1. bond scission of adsorbed PF2O that gives PF2* and O* on rhodium (100): rev-vdW-DF2 (remark: not checked against measurements) surface reaction energy ΔE, each adsorbate in its own cell 0.34 eV
2. the reaction Ir(CH2CHCH2)(CO)3* → Ir(CO)3* + CH2CHCH2* on Ir(100): optB88-vdW//rev-vdW-DF2 (remark: this method puts whole depositions too far uphill) surface reaction energy ΔE, each adsorbate in its own cell -0.49 eV
3. the reaction SiH3N(C(CH3)(NCH(CH3)2))(CH(CH3)2)* → SiH2N(C(CH3)(NCH(CH3)2))(CH(CH3)2)* + H* on Co(0001): optB88-vdW//rev-vdW-DF2 (remark: not checked against measurements; a lower, chelated state may have been missed) surface reaction energy ΔE, each adsorbate in its own cell -2.10 eV
4. decomposition of adsorbed WO2 to adsorbed WO and adsorbed O on silicon-terminated tetragonal WSi2(112) with 12.1 preadsorbed oxygen atoms per square nanometer, 1.24 nm² cell: r²SCAN+rVV10//rev-vdW-DF2 (remark: this method puts whole depositions too far uphill; the surface itself rearranges; the layer rearranges into a higher form than its reference, and a lower one may exist; an adsorbed state may be short-lived; may include a further rebuilding of the surface) surface reaction energy ΔE, each adsorbate in its own cell 1.27 eV
5. *Ru(C2H5)Cl3 → *Ru(C2H4)Cl3 + *H on the Al/Ru-terminated RuAl(110) facet: optB88-vdW//rev-vdW-DF2 (remark: this method puts whole depositions too far uphill) surface reaction energy ΔE, each adsorbate in its own cell -0.18 eV
6. Al(hfac)(CH3)2* -> Al(CH3)2* + hfac* on Cu(111), hfac: hexafluoroacetylacetonate: r²SCAN+rVV10//rev-vdW-DF2 (remark: this method puts whole depositions too far uphill) surface reaction energy ΔE, each adsorbate in its own cell 0.99 eV
7. amorphous phase of TeO2, reaction Te-O + HF → Te-F + H-O of one molecule with one Te-O bond, at one 1.99 Å bond picked as typical, with the attacked Te bonded to 4 O, and the leaving O to 2 Te at an angle of 126° to the bond: rev-vdW-DF2 on r²SCAN+rVV10 geometries (remark: the same calculation in r2SCAN+rVV10 missed its lab check on reaction energies; a learned potential made the glass; other bonds change too; the molecule splits at another bond first; the attacked bond doesn't fully break) reaction energy ΔE referenced to the isolated molecule and the bare glass, negative if favorable 0.48 eV
8. the reaction WO(C2H5)Cl3* + H* → WOCl3* + C2H6* on W(110): rev-vdW-DF2 (remark: this method puts whole depositions too far uphill) surface reaction energy ΔE, each adsorbate in its own cell -0.20 eV
9. otherwise clean Si0.5Ge0.5(001)-2×1, strained to the lattice of Si (−2.0%), reaction NH* → N* + H* (decomposition of an adsorbed fragment; the group's H moves to a surface Ge atom that is bonded to its site) bridging neighbouring atoms of two dimers in one row (Si and Si), 2.36 nm² cell: RPBE//r²SCAN+rVV10 (remark: not checked against measurements; one random arrangement of the alloy; the surface rearranged as it relaxed) E_rxn 0.80 eV, reaction energy into the product at the optimal site identified 0.51 eV
10. the reaction Ta(CH3)2(NH3)Cl2* → Ta(CH3)(NH3)Cl2* + CH3* on N-terminated ε-TaN(10-11): rev-vdW-DF2 (remark: this method puts whole depositions too far uphill) surface reaction energy ΔE, each adsorbate in its own cell -0.89 eV
11. amorphous phase of ZnSnO3, reaction Zn-O + H2O → Zn-OH + H-O of one molecule with one Zn-O bond, at one 2 Å bond picked for a low transition state, with the attacked Zn bonded to 4 O, and the leaving O to 2 Zn and 1 Sn at angles of 97° and 125° to the bond: rev-vdW-DF2 on r²SCAN+rVV10 geometries (remark: the same calculation in r2SCAN+rVV10 missed its lab check on reaction energies; a learned potential made the glass; other bonds change too; the search is unsure in glasses with a metal; includes a lasting rearrangement of the glass) reaction energy ΔE referenced to the isolated molecule and the bare glass, negative if favorable 0.33 eV
12. O3* → O2* + O* on Ru(0001) precovered with 2.9 PF3/nm², 1.02 nm² cell: r²SCAN+rVV10//rev-vdW-DF2 (remark: not checked against measurements; an adsorbed state may be short-lived; only a state on top of the layer, and a chemisorbed one may have been missed; it may split as it lands) surface reaction energy ΔE, each adsorbate in its own cell -6.95 eV
13. hydroxylated (001) surface of anatase TiO2, bearing 4.7 terminal OH groups per square nanometre, reaction O-H* + O-Ti(OH)3* → (O)2Ti(OH)2* + H2O (condensation; following O-H* + TiCl4 → O-TiCl3* + HCl and then O-TiCl3* + H2O → O-TiCl2(OH)* + HCl and then O-TiCl2(OH)* + H2O → O-TiCl(OH)2* + HCl and then O-TiCl(OH)2* + H2O → O-Ti(OH)3* + HCl; the grafted Ti is bonded to two O of the surface), 1.28 nm² cell: HSE06-D3(BJ)//r²SCAN+rVV10 (remark: not checked against measurements) energy change of reaction, final state = separated products 1.93 eV, reaction energy to infinitely separated products (best site among those sampled) 0.45 eV, ΔE(ads. products), pre-desorption reaction energy 0.36 eV, product desorption energy 1.57 eV
14. the reaction SiCl2I* → SiCl2* + I* on Ni/Si-terminated NiSi(010) (axes b < a < c): optB88-vdW//rev-vdW-DF2 (remark: not checked against measurements) surface reaction energy ΔE, each adsorbate in its own cell -0.72 eV
15. a-SiO2 with 4.1 OH/nm², reaction O-H* + O-ZnCl* → (O)2Zn* + HCl (later ligand exchange; following O-H* + ZnCl2 → O-ZnCl* + HCl; the grafted Zn is bonded to one O and one OH of the surface), 1.45 nm² cell: rev-vdW-DF2//r²SCAN+rVV10 (remark: not checked against measurements; may be largely strain; one patch of a glass that a learned potential made) energy change of reaction, final state = separated products 1.87 eV, ΔE(ads. products), pre-desorption reaction energy 1.35 eV, product desorption energy 0.52 eV
16. clean RuO2(110) surface, etch step *OH + *OH → *O + H2O(g) (H2O forming from OH and a neighbouring OH; once the site has reacted with 2 HCl), 1.18 nm² cell: r²SCAN+rVV10 (remark: not checked against measurements; r2SCAN+rVV10's magnetism here may be an artefact; the initial surface may have a lower form) reaction energy with the separated products as the final state 3.18 eV, reaction energy with the adsorbed products as the final state 1.03 eV
17. otherwise H-covered 3C-SiC(001)-2×1, reaction SiH2Cl* + H* → SiH2* + HCl(g) (elimination from an adsorbed fragment; the group's Cl leaves with the other site's H, and its Si atom bonds to that site) at the two atoms of one dimer (Si-SiH2Cl and Si-H), 1.52 nm² cell: rev-vdW-DF2//r²SCAN+rVV10 (remark: not checked against measurements; other bonds change too) energy change of reaction, final state = separated products 2.49 eV, ΔE(ads. products), pre-desorption reaction energy 2.28 eV, product desorption energy 0.21 eV
18. amorphous phase of GeSe, reaction Ge-Se + HCl → Ge-Cl + H-Se of one molecule with one Ge-Se bond, at one 2.4 Å bond picked as typical, with the attacked Ge bonded to 4 Se, and the leaving Se to 2 Ge at an angle of 98° to the bond: PBE0-D3(BJ) on r²SCAN+rVV10 geometries (remark: the same calculation in r2SCAN+rVV10 missed its lab check on reaction energies; a learned potential made the glass) reaction energy ΔE referenced to the isolated molecule and the bare glass, negative if favorable 0.67 eV
19. clean (111) surface of Pt, reaction F* + H* → HF (ligand's removal by adsorbed hydrogen; following HF → F* + H*), 1.07 nm² cell: rev-vdW-DF2//r²SCAN+rVV10 (remark: not checked against measurements; its electronic state is in doubt) energy change of reaction, final state = separated products -0.38 eV, ΔE(ads. products), pre-desorption reaction energy -0.53 eV, product desorption energy 0.15 eV
20. Si40O70 model of amorphous SiOₓ with x = 1.75, reaction Si-Si + HBr → Si-Br + H-Si of one molecule with one Si-Si bond, mean over 3 typical bonds: rev-vdW-DF2 on r²SCAN+rVV10 geometries (remark: the same calculation in r2SCAN+rVV10 missed its lab check on reaction energies; the glass is a bond-switching model; many such bonds gave no path) reaction energy ΔE referenced to the isolated molecule and the bare glass, negative if favorable 1.33 eV
21. CH2* dissociation to CH* + H* over Si-terminated HfSi(210) (lattice constants b < c < a): RPBE//rev-vdW-DF2 (remark: not checked against measurements) surface reaction energy ΔE, each adsorbate in its own cell 0.31 eV
22. *CH3CHC → *CH2CHC + *H on the Si/Ti-terminated Ti5Si3(0001) facet: rev-vdW-DF2 (remark: not checked against measurements; the program warned about an electronic state) surface reaction energy ΔE, each adsorbate in its own cell -0.97 eV
23. the reaction Ni(tmeda)Cl2* + Al(C2H5)2* → Ni(tmeda)Cl* + Al(C2H5)2Cl* on Al-terminated Ni2Al3(10-11), tmeda: tetramethylethylenediamine: RPBE//rev-vdW-DF2 (remark: this method puts whole depositions too far uphill) surface reaction energy ΔE, each adsorbate in its own cell -0.68 eV
24. SiCl2N(CH3)2* → N(CH3)2* + SiCl2* on Co/Si-terminated CoSi2(110): r²SCAN+rVV10//rev-vdW-DF2 (remark: not checked against measurements) surface reaction energy ΔE, each adsorbate in its own cell -0.05 eV